DFT results

1. orthorhombic LaTiO3 (space group Pnma), F substituting for O (5-fold site), 8.33% F: DFT (r2SCAN) unit-cell edge length a 5.660 angstrom, lattice constant b 7.917 angstrom, unit-cell parameter c 5.573 angstrom, ⟨d⟩ from the doped site to its 2 NNs 2.163 angstrom, volumetric strain based on volume per atom 1.659 %
2. Cu$_6$Pd (space group R$\bar{3}$m), substitutional Ag impurity at the Cu site (site 3 of 3), 1 in 24: DFT (r2SCAN) unit-cell edge length a 4.100 angstrom, unit-cell parameter c 17.65 angstrom, ⟨d⟩ from the doped site to its 14 NNs 2.725 angstrom, volumetric strain based on volume per atom 1.665 %
3. Mo$_4$WS$_8$Se$_2$ (space group Cm), substitutional Br impurity at the S site (site 4 of 8), 1 in 24: r²SCAN+rVV10 unit-cell edge length a 5.553 angstrom, lattice constant b 3.209 angstrom, unit-cell parameter c 31.59 angstrom, ⟨d⟩ from the doped site to its 3 NNs 2.677 angstrom, volumetric strain based on volume per atom 1.002 %
4. In$_2$CuAg$_2$Au$_3$ (space group Cm): DFT-PBEsol unit-cell edge length a 18.76 angstrom, lattice constant b 3.012 angstrom, unit-cell parameter c 5.178 angstrom, ρ 12.97 g/cm^3, mean nearest-neighbor separation 2.772 angstrom, β (conventional cell) 105.8 degrees
5. Cd$_5$Se$_2$Te$_3$ (space group Cm), substitutional Sb impurity at the Se site, 1 in 6: DFT (r2SCAN) unit-cell edge length a 7.857 angstrom, lattice constant b 22.74 angstrom, unit-cell parameter c 4.539 angstrom, ⟨d⟩ from the doped site to its 4 NNs 2.766 angstrom, volumetric strain based on volume per atom 1.140 %
6. Ag2CuAsS4 (space group I-4), Ca substituting for Ag (site 1 of 2), 1 in 10: DFT (r2SCAN) unit-cell edge length a 5.726 angstrom, unit-cell parameter c 10.44 angstrom, ⟨d⟩ from the doped site to its 4 NNs 2.703 angstrom, volumetric strain based on volume per atom 2.003 %
7. CuAl2-type FeGe$_2$: DFT-PBEsol unit-cell edge length a 5.805 angstrom, unit-cell parameter c 4.881 angstrom [experimental value: a = 5.9, c = 4.94 Å (tetragonal)]
8. AlNiRuNb (space group I$\bar{4}$m2): DFT-PBEsol unit-cell edge length a 3.988 angstrom, unit-cell parameter c 6.946 angstrom